First-principles data

| crystal | system | method | remark | result |
|---|---|---|---|---|
| the gas-phase reaction Al(triaz)3 → Al(triaz)2 + triaz | triaz: 1,3-diisopropyltriazenido | ωB97M(2)//PBE0-D3(BJ) | not checked against measurements | bond dissociation enthalpy at 298 K 458.0 kJ mol⁻¹ |
| gas-phase reaction Cu(hfac)2(py) → Cu(hfac)2 + pyridine | hfac: hexafluoroacetylacetonato, py: pyridine | ωB97M-V//PBE0-D3(BJ) | this method missed its lab check | bond dissociation enthalpy at 298 K 77.3 kJ mol⁻¹; ΔGr at 298 K and 1 bar 31 kJ mol⁻¹; ΔGr at 500 K and 1 bar -3 kJ mol⁻¹; ΔGr at 700 K and 1 bar -36 kJ mol⁻¹ |
| gas-phase reaction Hf(NMe2)3(OSiH3) → Hf(NMe2)2(OSiH3) + NMe2 | - | ωB97M(2)//PBE0-D3(BJ) | not checked against measurements | bond dissociation enthalpy at 298 K 397.3 kJ mol⁻¹ |
| the gas-phase reaction GeH3Et → GeH2Et + H | - | PBE0-D3(BJ) | - | bond dissociation enthalpy at 298 K 341.6 kJ mol⁻¹; reaction entropy at 298 K and 1 bar 119 J/(mol K) |
| gas-phase reaction Ru(thd)2(CO)2 → Ru(thd)(CO)2 + thd | thd: 2,2,6,6-tetramethyl-3,5-heptanedionato | ωB97M-V//PBE0-D3(BJ) | not checked against measurements | bond dissociation enthalpy at 298 K 332.5 kJ mol⁻¹; ΔGr at 298 K and 1 bar 258 kJ mol⁻¹; ΔGr at 500 K and 1 bar 206 kJ mol⁻¹; ΔGr at 700 K and 1 bar 154 kJ mol⁻¹ |
| the gas-phase reaction GaF3(NHMe2) → GaF3 + HNMe2 | - | ωB97M-V//PBE0-D3(BJ) | this method missed its lab check | bond dissociation enthalpy at 298 K 176.0 kJ mol⁻¹; ΔGr at 298 K and 1 bar 129 kJ mol⁻¹; ΔGr at 500 K and 1 bar 96 kJ mol⁻¹; ΔGr at 700 K and 1 bar 64 kJ mol⁻¹ |
| gas-phase reaction BCpMe2 → BMe2 + Cp | - | PBE0-D3(BJ) | not checked against measurements | bond dissociation enthalpy at 298 K 350.1 kJ mol⁻¹; reaction entropy at 298 K and 1 bar 195 J/(mol K) |
| gas-phase reaction PMe3 → PMe2 + Me | - | r2SCAN-D4//PBE0-D3(BJ) | - | bond dissociation enthalpy at 298 K 281.7 kJ mol⁻¹ |
| gas-phase reaction InFCl2 → InCl2 + F | - | ωB97M-V//PBE0-D3(BJ) | not checked against measurements | bond dissociation enthalpy at 298 K 439.1 kJ mol⁻¹; ΔGr at 298 K and 1 bar 399 kJ mol⁻¹; ΔGr at 500 K and 1 bar 371 kJ mol⁻¹; ΔGr at 700 K and 1 bar 344 kJ mol⁻¹ |
| gas-phase reaction Si(nPr)4 → Si(nPr)3 + nPr | - | ωB97M-V//PBE0-D3(BJ) | - | bond dissociation enthalpy at 298 K 379.4 kJ mol⁻¹; ΔGr at 298 K and 1 bar 316 kJ mol⁻¹; ΔGr at 500 K and 1 bar 270 kJ mol⁻¹; ΔGr at 700 K and 1 bar 225 kJ mol⁻¹ |
| gas-phase reaction FeCpEt(CO)2 → FeCpEt(CO) + CO | - | ωB97M-V//PBE0-D3(BJ) | this method missed its lab check; a ground state's spin is unsure | bond dissociation enthalpy at 298 K 111.0 kJ mol⁻¹; ΔGr at 298 K and 1 bar 67 kJ mol⁻¹; ΔGr at 500 K and 1 bar 36 kJ mol⁻¹; ΔGr at 700 K and 1 bar 5 kJ mol⁻¹ |
| gas-phase reaction Al(NH2)2(NMe2) → Al(NH2)(NMe2) + NH2 | - | PBE0-D3(BJ) | not checked against measurements | bond dissociation enthalpy at 298 K 426.8 kJ mol⁻¹; reaction entropy at 298 K and 1 bar 160 J/(mol K) |
| gas-phase reaction YCl2(NiPr2) → YCl2 + NiPr2 | - | ωB97M(2)//PBE0-D3(BJ) | not checked against measurements | bond dissociation enthalpy at 298 K 380.2 kJ mol⁻¹ |
| the gas-phase reaction BMe2(SMe) → BMe2 + SMe | - | CCSD(T)//PBE0-D3(BJ) | not checked against measurements | bond dissociation enthalpy at 298 K 443.5 kJ mol⁻¹ |
| gas-phase reaction Mo(NH2)6 → Mo(NH2)5 + NH2 | - | ωB97M-V//PBE0-D3(BJ) | not checked against measurements | bond dissociation enthalpy at 298 K 137.0 kJ mol⁻¹; ΔGr at 298 K and 1 bar 76 kJ mol⁻¹; ΔGr at 500 K and 1 bar 34 kJ mol⁻¹; ΔGr at 700 K and 1 bar -7 kJ mol⁻¹ |
| the gas-phase reaction As(OH)2 → As(OH) + OH | - | CCSD(T)//PBE0-D3(BJ) | not checked against measurements | bond dissociation enthalpy at 298 K 339.7 kJ mol⁻¹ |
| gas-phase reaction Co(C2H4)(CO)2(NO) → Co(CO)2(NO) + C2H4 | - | PBE0-D3(BJ) | this method missed its lab check; the functionals disagree widely | bond dissociation enthalpy at 298 K 100.9 kJ mol⁻¹; reaction entropy at 298 K and 1 bar 164 J/(mol K) |
| gas-phase reaction Sc(iPr)Cl2 → ScCl2 + iPr | - | r2SCAN-D4//PBE0-D3(BJ) | not checked against measurements | bond dissociation enthalpy at 298 K 245.7 kJ mol⁻¹ |
| gas-phase reaction SbH2(vinyl) → SbH2 + vinyl | - | PBE0-D3(BJ) | not checked against measurements | bond dissociation enthalpy at 298 K 264.4 kJ mol⁻¹; reaction entropy at 298 K and 1 bar 163 J/(mol K) |
| gas-phase reaction Ga(NEt2) → Ga + NEt2 | - | CCSD(T)//PBE0-D3(BJ) | not checked against measurements | bond dissociation enthalpy at 298 K 306.6 kJ mol⁻¹ |
| gas-phase reaction AlF(OH)2 → AlF(OH) + OH | - | ωB97M(2)//PBE0-D3(BJ) | not checked against measurements | bond dissociation enthalpy at 298 K 531.7 kJ mol⁻¹ |
| gas-phase reaction Mo(CO)5(PF3) → Mo(CO)5 + PF3 | - | ωB97M(2)//PBE0-D3(BJ) | this method missed its lab check | bond dissociation enthalpy at 298 K 166.6 kJ mol⁻¹ |
| the gas-phase reaction ZnCl(OiPr) → ZnCl + OiPr | - | PBE0-D3(BJ) | not checked against measurements | bond dissociation enthalpy at 298 K 332.5 kJ mol⁻¹; reaction entropy at 298 K and 1 bar 164 J/(mol K) |
| gas-phase reaction RhCp(CO)2 → RhCp(CO) + CO | - | CCSD(T)//PBE0-D3(BJ) | not checked against measurements; a ground state's spin is unsure | bond dissociation enthalpy at 298 K 226.8 kJ mol⁻¹ |